Computed values

With a collision-limit estimate on PBE0-D3(BJ), we obtain for the gas-phase reaction [InHMe2]2 → 2 InHMe2 (remark: not checked against measurements) a maximum possible log10 k∞ at 200 °C, k∞ in s⁻¹ of 8.3, a maximum possible log10 k∞ at 300 °C, k∞ in s⁻¹ of 10.3 and a maximum possible log10 k∞ at 400 °C, k∞ in s⁻¹ of 11.7.
With a collision-limit estimate on ωB97M(2)//PBE0-D3(BJ), we obtain for the gas-phase reaction Ni(tfac)2 → Ni(tfac) + tfac (tfac: trifluoroacetylacetonato) (remark: not checked against measurements; a ground state's spin is unsure) a maximum possible log10 k∞ at 200 °C, k∞ in s⁻¹ of -19.3, a maximum possible log10 k∞ at 300 °C, k∞ in s⁻¹ of -12.1 and a maximum possible log10 k∞ at 400 °C, k∞ in s⁻¹ of -7.0.
Calculations on the gas-phase reaction CrI2 → CrI + I with a collision-limit estimate on ωB97M-V//PBE0-D3(BJ) (remark: not checked against measurements) yield a maximum possible log10 k∞ at 200 °C, k∞ in s⁻¹ of -8.8, a maximum possible log10 k∞ at 300 °C, k∞ in s⁻¹ of -4.6 and a maximum possible log10 k∞ at 400 °C, k∞ in s⁻¹ of -1.6.
Calculations on the gas-phase reaction NHF2 → NF2 + H with a collision-limit estimate on ωB97M(2)//PBE0-D3(BJ) (remark: not checked against measurements) yield a maximum possible log10 k∞ at 200 °C, k∞ in s⁻¹ of -17.3, a maximum possible log10 k∞ at 300 °C, k∞ in s⁻¹ of -11.4 and a maximum possible log10 k∞ at 400 °C, k∞ in s⁻¹ of -7.2.
Calculations on the gas-phase reaction SF5 → SF4 + F with a collision-limit estimate on r²SCAN-D4//PBE0-D3(BJ) (remark: not checked against measurements) yield a maximum possible log10 k∞ at 200 °C, k∞ in s⁻¹ of -4.2, a maximum possible log10 k∞ at 300 °C, k∞ in s⁻¹ of -0.4 and a maximum possible log10 k∞ at 400 °C, k∞ in s⁻¹ of 2.2.
Calculations on the gas-phase reaction Hf(OH)(OMe)3 → Hf(OH)(OMe)2 + OMe with a collision-limit estimate on ωB97M-V//PBE0-D3(BJ) (remark: not checked against measurements) yield a maximum possible log10 k∞ at 200 °C, k∞ in s⁻¹ of -34.5, a maximum possible log10 k∞ at 300 °C, k∞ in s⁻¹ of -25.2 and a maximum possible log10 k∞ at 400 °C, k∞ in s⁻¹ of -18.6.
Calculations on the gas-phase reaction NbO(NEtMe)3 → NbO(NEtMe)2 + NEtMe with a collision-limit estimate on PBE0-D3(BJ) (remark: not checked against measurements) yield a maximum possible log10 k∞ at 200 °C, k∞ in s⁻¹ of -16.3, a maximum possible log10 k∞ at 300 °C, k∞ in s⁻¹ of -9.8 and a maximum possible log10 k∞ at 400 °C, k∞ in s⁻¹ of -5.2.
Calculations on the gas-phase reaction Mo(CO)5 → Mo(CO)4 + CO with a collision-limit estimate on r²SCAN-D4//PBE0-D3(BJ) (remark: not checked against measurements) yield a maximum possible log10 k∞ at 200 °C, k∞ in s⁻¹ of -0.3, a maximum possible log10 k∞ at 300 °C, k∞ in s⁻¹ of 2.9 and a maximum possible log10 k∞ at 400 °C, k∞ in s⁻¹ of 5.2.